ordered ScTe$_{0.5}$Se$_{0.5}$ [P$\bar{6}$m2]; DFT-r2SCAN; unit cell dimension a: 3.956 Å; cell parameter along the c axis: 6.817 Å